When a (100) slab of CaCo2P2 (P4/nmm) (7.7 Å thick film) is calculated with DFT-PBEsol, the mean density of states in a window of roughly ±0.2 eV centred on EF is 0.817 states/eV per atom. When the (101) surface of CaSc2Pt3 (P4/mmm) (12.4 Å film) is calculated with DFT-r2SCAN (remark: doubtful), the mean density of states in a window of roughly ±0.2 eV centred on EF is 0.581 states/eV per atom. When a (10-10) slab of MgSc3In2 (P-3m1) (4.3 Å thick film) is calculated with DFT-PBEsol, the mean density of states in a window of roughly ±0.2 eV centred on EF is 1.189 states/eV per atom. We ran DFT-r2SCAN on a (0001) slab of Ag3ZnIn3 (P6_3/mmc) (8.9 Å thick film) (remark: doubtful) and found that its mean density of states in a window of roughly ±0.2 eV centred on EF is 0.324 states/eV per atom.